compound & symmetry & case & theory & E$_{ads}$(NH$_3$) on a metal or metalloid ion [eV] \\
\hline
ordered Hf$_{0.5}$Zr$_{0.5}$O$_2$ & P2$_1$ & (102) surface & DFT-r2SCAN & -1.50 \\
Y5W2O12 & C2/m & (11-2) surface & r2SCAN+U & -1.14 \\
neodymium vanadium oxide (NdVO$_3$) & P2$_1$/m & (112) surface & r2SCAN+U & -1.27 \\
Rb2MgWO2(AsO4)2 & P1 & (101) surface, on: cation & DFT-r2SCAN & -1.10 \\